DFT results

formula  symmetry  system  functional  remark  result
the gas-phase dissociative electron attachment e⁻ + InF3 → InF2⁻ + F  -  -  ωB97M-V//ωB97X-D3(BJ)  not checked against measurements  thermochemical threshold energy at 0 K 1.19 eV
HfO4Zr  Pc, No. 7  interstitial oxygen complexed with interstitial oxygen, polar orthorhombic structure, (001) planes alternately Hf and Zr, total charge +2, occupying the O positions bonded to 2 Hf (d = 2.04–2.13 Å) plus 1 Zr (d = 2.17 Å) and to 2 Zr (d = 2.04–2.16 Å) plus 1 Hf (d = 2.13 Å)  r2SCAN  such values missed their lab check  initial-state O 1s binding-energy shift from the perfect crystal (one atom 2.9 Å from the defect's centre) 3.18 eV; initial-state O 1s binding-energy shift from the perfect crystal (one atom 3.0 Å from the defect's centre) 0.52 eV; initial-state O 1s binding-energy shift from the perfect crystal (one atom 3.1 Å from the defect's centre, the lower in value of 2 sorts there) 0.16 eV; initial-state O 1s binding-energy shift from the perfect crystal (one atom 3.1 Å from the defect's centre, the higher in value of 2 sorts there) 2.61 eV; initial-state O 1s binding-energy shift from the perfect crystal (one atom 3.3 Å from the defect's centre) 0.21 eV; initial-state O 1s binding-energy shift from the perfect crystal (one atom 3.9 Å from the defect's centre) 0.52 eV
homogeneous gas-phase silylation step Al(CH3)3 + Si2H6 → Al(SiH3)(CH3)2 + SiH3CH3  -  -  transition-state theory with Eckart tunneling on PBE0-D3(BJ)//ωB97X-D3(BJ)  not checked against measurements  log10 of the rate constant in cm³ molecule⁻¹ s⁻¹ (100 °C, high-pressure limit) -30.7; log10 of the rate constant in cm³ molecule⁻¹ s⁻¹ (200 °C, high-pressure limit) -27.3; log10 of the rate constant in cm³ molecule⁻¹ s⁻¹ (300 °C, high-pressure limit) -25.1; log10 of the rate constant in cm³ molecule⁻¹ s⁻¹ (400 °C, high-pressure limit) -23.5
GaN  -  gallium-site calcium complexed with a hydrogen interstitial defect, Cs geometry, charge q = 0  HSE06 at r2SCAN's lattice  -  bond length H-N (at the defect) 1.017 Å; distance H···N (to the nearest acceptor that the defect's H faces) 2.171 Å
amorphous InGaZnO4 of low density (5.53 g/cm³)  -  H atom (neighbours Ga at 1.63 Å (which has 3 O), Zn at 1.73 Å (2 O); nearest O at 2.49 and 2.73 Å) at an O vacancy holding two H (charge 0; as two H on metals; the missing O was bonded to 1 Ga and 2 Zn; nearest metals Zn at 1.7 Å, Ga at 2.2 Å, Zn at 2.6 Å, Zn at 3.3 Å and Ga at 3.7 Å)  HSE06 on r2SCAN geometries  such values missed their lab check, which had only other elements; a learned potential made the glass; includes a lasting rearrangement of the glass  quadrupole coupling C_Q of ²H 0.082 MHz; field-gradient asymmetry η 0.26
pristine TiN(100)  -  reaction Ru(PhEt)(Et-chd) → Ru(PhEt)* + Et-chd* (Ru(PhEt)(Et-chd) = (1-ethyl-1,4-cyclohexadiene)(ethylbenzene)ruthenium) at a full inhibitor layer of aniline (bound by aniline → C6H6N* + ½ H2; 4.5 per nm²), 1.78 nm² slab cell, gas phase at 10 Pa  transition-state theory on optB88-vdW//r2SCAN+rVV10  not checked against measurements; a structure isn't fully relaxed; a surface atom is drawn up, over an unknown barrier; from a constrained structure, not a true saddle; its electronic state is in doubt; with estimated vibrations  Arrhenius activation energy of the reaction from the adsorbed state (250 °C) 6.01 eV; log10 of the rate constant of the reaction from the adsorbed state in s⁻¹ (250 °C) -44.0; log10 of the reaction probability per collision (250 °C) -56.8
gaseous CH3CH(CH3)CH(CH3)CH3  -  10 Pa in N2 diluent (100 Pa)  unimolecular rate theory on PBE0-D3(BJ)  the same calculation in ωB97M-V missed its lab check on main-group rates; faster routes may be missing  log10 of an upper bound on the total one-step unimolecular decomposition rate in s⁻¹ (100 °C) -24.7; log10 of an upper bound on the total one-step unimolecular decomposition rate in s⁻¹ (200 °C) -15.1; log10 of an upper bound on the total one-step unimolecular decomposition rate in s⁻¹ (300 °C) -8.8; log10 of an upper bound on the total one-step unimolecular decomposition rate in s⁻¹ (400 °C) -4.4; temperature at which an upper bound on the total one-step unimolecular decomposition rate reaches 0.01 s⁻¹ 475 °C
lone Pd adatom on the bare (010) face of NiSi (space group No. 62 in the Pnma setting, b shortest)  -  reacted surface configurations included  RPBE  the same calculation in r2SCAN+rVV10 missed its lab check; it reacts with the surface, and a lower structure may well be missing; the thin slab distorts; the surface is metastable, as it has a lower form  binding energy against the free atom (positive if bound) 4.03 eV
amorphous SiO2 with 4.1×10¹⁴ OH/cm²  -  reaction O-H* + MoO2Cl2 → O-MoO2Cl* + HCl at a full inhibitor layer of CF3COOH (bound by CF3COOH + OH* → C2O2F3* + H2O; 3.4 per nm²), less one molecule per cell,, supercell area of 1.45 nm²  r2SCAN+rVV10  not checked against measurements; one patch of a glass that a learned potential made; the slab has a lower form  transition-state energy (relative to the separated reactants) 0.26 eV; activation barrier (from the adsorbed state) 0.99 eV; reaction energy (from the separated reactants to the adsorbed products) -0.28 eV; reaction energy (from the separated reactants to the separated products) 0.10 eV
a-GaZnO (Ga:Zn = 1:2)  -  O atom (neighbours Zn at 1.94 Å (which has 4 O), Zn at 2.03 Å (4 O), Ga at 2.08 Å (5 O), Zn at 2.17 Å (4 O); 3.08 Å from the defect) at an O vacancy holding one H (charge +1; as H on metal; the missing O was bonded to 2 Ga and 2 Zn; nearest metals Ga at 1.7 Å, Zn at 2.5 Å, Zn at 2.7 Å, Zn at 3.4 Å and Ga at 3.6 Å)  r2SCAN ΔSCF  not checked against measurements; a learned potential made the glass; includes a lasting rearrangement of the glass; without the cell's charged background, about 0.2 eV higher per unit of positive charge  core-level O 1s binding-energy shift (relative to its element's mean in the defect-free film) 0.04 eV
asymmetric 48.9° grain boundary (1 -4 0)/(-10 -2 7) (Σ51) in L12 Zr3Al  -  -  r2SCAN + Landauer transport  this method missed its lab check on pure metals' clean boundaries; may depend on the cell's size  specific resistance 3.05 fΩ m²; mean electron reflection probability (incident from the (1 -4 0) grain) 61.6 %; mean electron reflection probability (incident from the (-10 -2 7) grain) 60.6 %; Landauer conductance per area 0.2004 ×10¹⁵ S/m²
acid hydrolysis of the Si–Si bond in the silicon cluster model Si(SiH3)F2-SiH3 by H3O⁺ in aqueous solution  -  3 more waters included explicitly, 1 mol dm⁻³ etchant, proceeds directly with no adduct  ωB97M-V/SMD//B3LYP-D4  this method missed its lab check; probably too high, as the hydronium must stay beside the bond  gas-phase electronic part of the Gibbs energy barrier at 25 °C 149.0 kJ/mol; continuum solvation part of the Gibbs energy barrier at 25 °C -53.9 kJ/mol; zero-point part of the Gibbs energy barrier at 25 °C 2.5 kJ/mol; thermal enthalpy part of the Gibbs energy barrier at 25 °C -3.1 kJ/mol; entropic (-TΔS) part of the Gibbs energy barrier at 25 °C 55.8 kJ/mol
bare W(110) surface  -  MoCl5 adsorbed on a full inhibitor layer of thiophene (bound by thiophene → C4H4S*; 2.7 per nm²), less one molecule per cell,, 1.48 nm² slab cell, gas phase at 10 Pa  transition-state theory on r2SCAN+rVV10  not checked against measurements; with estimated vibrations  log10 of the equilibrium fractional coverage by the intact molecule, ignoring reactions (400 °C) 0.0
P21/c HfO2  -  in-plane cell vectors of the polar phase's (001) plane scaled by +1% biaxial strain, own orientation of lowest energy  r2SCAN+rVV10  -  mean Bader charge of Hf 2.72 e; mean Bader charge of O -1.36 e
rutile phase of TiO2  -  (110) film clamped to the lattice of RhO2, space group Cmm2, the ideal rutile cell's axes a ≤ b  PBEsol on r2SCAN+rVV10 geometries  not checked against measurements  mean Born effective charge of Ti along a 6.42 e; mean Born effective charge of Ti along b 6.42 e; mean Born effective charge of Ti along c 6.93 e; mean Born effective charge of O along a -3.21 e; mean Born effective charge of O along b -3.21 e; mean Born effective charge of O along c -3.47 e
gas-phase reaction ZnH(hmds) → ZnH + hmds  -  hmds: bis(trimethylsilyl)amido  a collision-limit estimate on ωB97M-V//PBE0-D3(BJ)  not checked against measurements; unsure, as CCSD(T) disagrees  log10 of an upper bound on the high-pressure rate constant in s⁻¹ (200 °C) -24.5; log10 of an upper bound on the high-pressure rate constant in s⁻¹ (300 °C) -16.9; log10 of an upper bound on the high-pressure rate constant in s⁻¹ (400 °C) -11.6